Simulation summary

crystal & case & theory & remark & electron affinity [eV] \\
\hline
GeSb$_2$Se$_4$ & isolated sheet, -2% uniaxial strain in its plane, at right angles to a shortest lattice vector & rev-vdW-DF2 & doubtful & 4.88 \\